First-principles data

The etch step (*Ge)GeBr3 → *GeBr + GeBr2(g) (GeBr2 leaving; once the site has reacted with 2 Br2) on (100) germanium with a 2×1 dimer reconstruction and every dimer atom singly Br-terminated (cell area 1.28 nm²) was studied in rev-vdW-DF2//r²SCAN+rVV10 (remark: r2SCAN+rVV10 missed its lab check on barriers; a state is metallic, and so sensitive to the k-mesh; includes the strain of a crowded layer; other bonds change too; the group first parts from its back bond; the path was followed in a higher electronic state), where its activation barrier from an intermediate equals 0.57 eV.

Within r²SCAN ΔSCF on r²SCAN+rVV10 geometries, a C atom (bonded to H and 2 C; one of 3 alike) of intact adsorbed pyridine on monoclinic HfO2(001) after fluorination, with 7.6 F atoms/nm² in bridge sites (surface coverage 0.95 nm⁻²) (remark: not checked against measurements; one of several forms of this termination; the surface is metastable, as it has a lower form) is found to have a ΔBE(C 1s) relative to C bonded to H and 2 C in gas-phase pyridine, 3-atom average of 0.36 eV, an initial-state part of the C 1s shift (relative to C bonded to H and 2 C in gaseous pyridine, a mean over 3 such atoms) of 1.38 eV and a final-state (screening) part of the C 1s shift (relative to C bonded to H and 2 C in gaseous pyridine, a mean over 3 such atoms) of -1.02 eV.

amorphous Ru50Ta50 with one Ru atom replaced by Mo (unweighted average over sites) was studied in RPBE on r²SCAN geometries (remark: not checked against measurements; a learned potential made the glass; only 1 site gave a value; sites were chosen for an easy hop of the host's atom), where its binding energy with an adjacent ruthenium vacancy, positive when binding is favorable equals -0.13 eV.

Within r²SCAN+rVV10//rev-vdW-DF2, the reaction Al(CH3)2Cl* → Al(CH3)Cl* + CH3* on Al/Ni-terminated NiAl(110) precovered with 2.4 dmap per nm² (1.64 nm² cell, dmap: 1-dimethylamino-2-propoxide) (remark: the same calculation in rev-vdW-DF2 missed its lab check on clean surfaces' barriers; the layer has a lower arrangement that the search missed; the barrier may be too high, as the path starts above the reactants' lowest state; the layer rearranges into a higher form than its reference, and a lower one may exist; any barrier to entering the layer is left out) is found to have an apparent activation barrier, referenced to the gas-phase reactant of -0.53 eV.

An O atom (bonded to 1 In, 2 Ga and 1 Zn; 2.67 Å from the defect) at an O vacancy with one H 2.9 Å away (charge -1; as H on metal; the missing O was bonded to 2 In, 1 Ga and 1 Zn; the metals nearest to the vacant site are Ga at 1.4 Å, In at 2.0 Å, In at 2.2 Å, Zn at 2.4 Å and Ga at 3.2 Å) in amorphous In-Ga-Zn oxide (In:Ga:Zn = 3:1:1) was studied in HSE06 on r²SCAN geometries (remark: such values missed their lab check; a learned potential made the glass; the structure isn't a minimum in HSE06; it may ionize in a larger cell; metals trap two of the electrons, and in HSE06 such forms are almost never as stable as charge +1; the sign means little, as η is near 1), where its nuclear quadrupole coupling constant C_Q of ¹⁷O equals -3.02 MHz.

A La substitutional on Hf (LaHf) in zircon-type HfSiO4 (charge state 0, total spin 1/2, approximate point group C1) was studied in r²SCAN on HSE06 geometries (remark: the defect's images may have set the spin's place), where its total net spin on hafnium atoms equals -0.02 electrons, its total net spin on lanthanum atoms equals 0.01 electrons, its total net spin on oxygen atoms equals 1.03 electrons and its total net spin on silicon atoms equals -0.01 electrons.

Within r²SCAN + defect scattering theory, the H–vacancy complex (H_i–V_Nb) in Al3Nb (I4/mmm) (D0₂₂ phase) (remark: not checked against measurements; only the initial slope, as a whole at.% may add far less; may not be converged with the cell's size) is found to have an orientationally averaged specific residual resistivity (dilute limit) of 76.9 μΩ cm per at.%, an a-axis residual resistivity per atomic percent in the dilute limit of 81.2 μΩ cm per at.% and a residual resistivity increase per at.% of defects along [001], dilute limit of 68.3 μΩ cm per at.%.

cyclo[C(CH3)(SiCl3)CHCHCHCH] on the Sc/Si-terminated ScSi(010) surface (c < a < b setting) was studied in optB88-vdW//rev-vdW-DF2 (remark: the same calculation in rev-vdW-DF2 missed its lab check; some starts fell apart, so it may be short-lived), where its adsorption energy E_ads (negative = bound) equals -1.62 eV and its reaction energy of formation from gaseous CH4, SiH4, HCl and H2 equals 2.28 eV.

An O atom (bonded to 3 In; 3.04 Å from the defect) at an O vacancy holding one H (charge -1; as H on metal; the missing O was bonded to 2 In, 1 Ga and 1 Zn; nearest metals Ga at 2.1 Å, In at 2.1 Å, Zn at 2.5 Å, In at 2.5 Å and In at 3.6 Å) in amorphous In-Ga-Zn-O (In:Ga:Zn = 3:2:1) was studied in r2SCAN meta-GGA (remark: such values missed their lab check; a learned potential made the glass; metals trap two of the electrons, and in HSE06 such forms are almost never as stable as charge +1; includes a lasting rearrangement of the glass), where its nuclear quadrupole coupling constant C_Q of ¹⁷O equals 3.81 MHz and its electric-field-gradient (EFG) asymmetry η equals 0.65.

Within r²SCAN+rVV10, polar Pca2₁ HfO2 containing In on 6.25% of cation sites together with compensating O-site vacancies on 1.56% of O sites ((111)-oriented film at 0% epitaxial strain, biaxial, one Hf30In2O63 special quasirandom structure, uniform switching through the Pbcm phase, oxygen ions passing through the cation planes) is found to have an anion switching displacement relative to the cations (mean) of 0.706 angstrom and a Z* of an anion averaged over its travel of -2.04 e.

Within rev-vdW-DF2//r²SCAN+rVV10, the reaction N-H* + N-Zr(NMe2)3* → (N)2Zr(NMe2)2* + HNMe2 (later ligand exchange; following N-H* + Zr(NMe2)4 → N-Zr(NMe2)3* + HNMe2; the grafted Zr is bonded to one NH and one NH2 of the surface) on β-Si3N4(0001) functionalized with 6.0 NH2 and 6.0 NH per square nanometer (cell area 1.50 nm²) (remark: not checked against measurements) is found to have an energy of reaction to the separated products at the best site found of 0.35 eV.

Within HSE06 hybrid DFT, Ge on Si's site next to interstitial H in α-quartz SiO2 (P3221) (net spin 1 μB at charge 0 and 0 μB at charge -1) (remark: it has rearranged away from the named sites; one charge is never the lowest (negative U)) is found to have a configuration-coordinate difference ΔQ between the q = 0 and q = -1 equilibrium geometries of 5.33 amu^½ Å and a maximum atomic displacement between charge states 0 and -1 of 0.45 angstrom.

Within rev-vdW-DF2, ring adsorbate cyclo[CCCH2CCHCHCHCH] on θ-CuAl2(101) (Al/Cu-terminated) is found to have a q_Bader(ads) of -2.00 e, a work-function difference between the surface with and without the adsorbate, one adsorbate per 1.41 nm² of -0.41 eV and a highest harmonic wavenumber of the adsorbate of 3054 cm-1.

The reaction O-H* + ZrCl4 → O-ZrCl3* + HCl (first ligand exchange) on chlorinated α-Al2O3(0001), with 5.1 terminal Cl and 5.1 bridging OH per nm² (1.37 nm² cell) was studied in r²SCAN+rVV10 (remark: this method missed its lab check on barriers), where its activation energy Ea measured from the adsorbed state equals 1.97 eV, its barrier height measured from the separated reactants equals 1.57 eV and its reverse activation barrier from an intermediate equals 0.27 eV.

layered hexagonal AlN alloyed with Li and Ta (16.7% and 16.7% of the cation sublattice, respectively), flat layers imposed (zero pressure, one Al32Li8Ta8N48 SQS) was studied in r²SCAN+rVV10, where its cell volume divided by the number of cation sites equals 20.82 Å^3 and its axial ratio equals 1.267.

Si_C near the 4H-SiC(1-100)/SiO2 interface (1.0 Å into the 4H-SiC from interface 2, at a site bonded to 4 Si, Fermi level at the VBM of 4H-SiC, against Si and graphite) was studied in HSE06 hybrid DFT (remark: one site in one model; its rebonding leaves an atom further out short of a bond; not checked against measurements), where its formation energy (q = +2) equals 3.45 eV.

the reaction CHCHCCHC* → CHCHCCH* + C* on Mo/Si-terminated tetragonal MoSi2(110) was studied in RPBE//rev-vdW-DF2, where its activation energy (Ea) relative to the adsorbed reactant state equals 1.36 eV.

Ru(CO)4 adsorbed on Ru/Si-terminated CsCl-type RuSi(110) precovered with 3.1 N(CH3)2 per nm² (supercell area of 0.97 nm²) was studied in rev-vdW-DF2 (remark: the surface itself rearranges), where its shortest adsorbate-to-substrate Ru–Si bond distance equals 2.50 angstrom, its shortest bond between an Ru atom of the adsorbate and an Ru atom of the surface equals 2.89 angstrom, its shortest adsorbate-to-substrate C–Ru bond distance equals 2.00 angstrom, its largest Ru-C bond length inside the adsorbate equals 2.17 angstrom and its largest C-O bond length inside the adsorbate equals 1.19 angstrom.

The Cl–H complex (Cl_Se–H_i) in 2H-WSe2 (2H, expt. lattice constants, q = -1, Cs defect symmetry) was studied in RPBE, where its average distance between the defect H atom and 2 neighboring W atoms equals 1.826 angstrom.

Within HISS, an H interstitial defect near the Al2O3–In0.5Ga0.5As(110) interface (0.1 Å into the amorphous Al2O3 from interface 2, the lower (110) face of In0.5Ga0.5As against Al2O3, bonded to 1 As at charge +1, bonded to 1 As at charge -1) (remark: one site in one model; one charge is only metastable; not converged with the cell's size; the same calculation in HSE06 missed its lab check) is found to have a thermodynamic charge-state transition energy (0/-1) from the valence band top of In0.5Ga0.5As of -0.53 eV.

Within LAK ΔSCF on r²SCAN geometries, an O atom (bonded to 3 Hf at 2.06 to 2.08 Å; 2.5 Å from the defect's centre; 3.5 Å into the monoclinic HfO2(010) from the electrode's outer plane) at an O vacancy (4.0 Å into the monoclinic HfO2(010) from the electrode's outer plane) in a stack of monoclinic HfO2(010) between Mo(110) electrodes (remark: atoms' shifts narrowly missed their lab check; one small model of the interface; the shift's zero is unsure by a few tenths of an eV) is found to have an O 1s binding energy shift referenced to the average in defect-free monoclinic HfO2(010) at 3–5.5 Å from the metal of -0.19 eV.

An O atom (bonded to 3 Ga and 1 Zn; 2.90 Å from the defect) at an O vacancy holding two H (charge +2; as one H on metal and a hydroxyl; the missing O was bonded to 3 Ga; nearest metals Ga at 1.8 Å, Ga at 1.8 Å, Ga at 2.5 Å, Ga at 3.3 Å and Ga at 3.4 Å) in amorphous Ga-Zn mixed oxide with a molar Ga-to-Zn ratio of 5:1 was studied in r2SCAN meta-GGA (remark: not checked against measurements; a learned potential made the glass; without the cell's charged background, about 0.2 eV higher per unit of positive charge; with the core hole its sign may differ), where its initial-state contribution to the O 1s binding energy shift from the average over O atoms in the defect-free film equals 0.37 eV and its O 1s binding energy shift without final-state effects, relative to the same atom in the absence of the defect equals 0.32 eV.

Within r2SCAN meta-GGA, an added In atom in TaN (P-6m2) (having taken the site of one N, which it pushed off) is found to have a net Bader charge of indium of -0.26 e, an In magnetic moment of 0 Bohr magnetons, a relaxation volume of 38.8 Å^3, a minimum In-N distance of 2.09 angstrom and a minimum In-Ta distance of 2.36 angstrom.

A Zn atom (bonded to 4 O; 2.43 Å from the defect) at an O vacancy holding two H (charge +2; as one H on metal and a hydroxyl; the missing O was bonded to 4 In; nearest metals In at 2.1 Å, In at 2.3 Å, In at 2.3 Å, In at 2.6 Å and Ga at 3.5 Å) in amorphous In-Ga-Zn oxide (In:Ga:Zn = 3:1:2) was studied in r2SCAN meta-GGA (remark: not checked against measurements; a learned potential made the glass; without the cell's charged background, about 0.2 eV higher per unit of positive charge; with the core hole its sign may differ), where its initial-state contribution to the Zn 1s binding energy shift from the average over Zn atoms in the defect-free film equals -0.16 eV and its Zn 1s binding energy shift without final-state effects, relative to the same atom in the absence of the defect equals 0.21 eV.